DFT results

Task: estimate the transition-state theory on rev-vdW-DF2//r2SCAN+rVV10 result for the reaction SiH(NMe2)3 → Si(NMe2)3* + H* (SiH(NMe2)3 = tris(dimethylamino)silane) at a full inhibitor layer of (dimethylamino)trimethylsilane (bound by SiMe3(NMe2) → SiC5H14N* + ½ H2; 2.0 per nm²), less one molecule per cell, on bare tungsten(110) (surface cell area 1.48 nm², p = 10 Pa) (remark: not checked against measurements; from a constrained structure, not a true saddle; with estimated vibrations).
Answer: base-10 logarithm of the reverse rate coefficient in s⁻¹ at 250 °C 8.5 and log10 of the reaction probability per surface collision at 250 °C 0.0

Task: estimate the transition-state theory on optB88-vdW//r2SCAN+rVV10 result for the reaction Ru(tmm)(CO)3 → C7H5O3Ru* + H* (by C-H scission; Ru(tmm)(CO)3 = tricarbonyl(trimethylenemethane)ruthenium) at a full inhibitor layer of methanethiol (bound by MeSH → CH3S* + ½ H2; 6.3 per nm²), less one molecule per cell, on bare ruthenium(0001) (surface cell area 1.57 nm², p = 10 Pa) (remark: not checked against measurements; an unconfirmed saddle; other bonds change too; the inhibitors move aside, over an unknown barrier; with estimated vibrations).
Answer: base-10 logarithm of the reverse rate coefficient in s⁻¹ at 250 °C 6.9

Task: estimate the transition-state theory on rev-vdW-DF2//r2SCAN+rVV10 result for the reaction [C2H3O2]* + MoO2Cl2 → Cl* + [C2H3O2]MoO2Cl* at a full inhibitor layer of acetic acid (bound by AcOH → C2H3O2* + ½ H2; 5.6 per nm²) on bare (100) face of TiN (surface cell area 1.78 nm², p = 10 Pa) (remark: not checked against measurements; from a constrained structure, not a true saddle; in the adsorbed product the ligand only bridges to the surface; with estimated vibrations).
Answer: base-10 logarithm of the reverse rate coefficient in s⁻¹ at 400 °C 10.1